Formula, Symmetry, System, Method, Remark, Result
CaLaAlS4, "P21/m, no. 11", -, PET-MAD-S 1.6 (machine-learned potential), -, formation energy -2.04 eV per atom
ordered Hf0.75Ti0.25Fe, "P4/mmm, no. 123", -, PBEsol+DMFT, -, largest lasting magnetic moment of any d shell in the paramagnetic regime 0.161 Bohr magnetons; maximum instantaneous local moment of a d shell 1.657 Bohr magnetons; quasiparticle mass renormalisation 1.346
U2Nb, "P6/mmm, no. 191", -, PET-MAD-S 1.6 (machine-learned potential), without LO-TO splitting, ω_max(Γ) 151 cm^-1
NiGeO3, R32, R32 order with 88% unlike pairs, HSE, not the ground state, calculated Eg 2.68 eV